DFT results

DFT (r2SCAN) run on oxygen vacancy (V_O) close to the interface between amorphous Al2O3 and amorphous InGaZnO4, at a depth of 3.2 Å in amorphous Al2O3 from interface 1, 4-fold coordinated by Al, EF = E_VBM of a-InGaZnO4, relative to molecular O2 (remark: one site in one model; the defect moves or rebonds away from this site; a lower structure may be missing; not checked against measurements) finished: formation energy of the defect with charge q = +2 = 1.16 eV